Simulation summary

Stillinger-Weber (force field) run on ordered ZnS0.25Se0.75 (space group I-42m, #121), +2% strain along the [001] axis, no transverse cell relaxation finished: strain energy = 2.879 meV/atom, longitudinal stress in uniaxial tension (+) or compression (−) = 2.086 GPa
r2SCAN run on Rb2Sb2STeSe2 (space group P1, #1) finished: mean nearest-neighbour (NN) distance of tellurium for a coordination number of 2 = 2.946 Å
r2SCAN run on Ca4GeP (space group P4/mmm, #123) finished: average DOS within approximately ±0.4 eV of the Fermi level = 0.359 states/eV per atom
WC run on La2ZnN2 (space group I4/mmm, #139), lattice parameters set to MgLa2N2 values finished: calculated band gap = 0.00 eV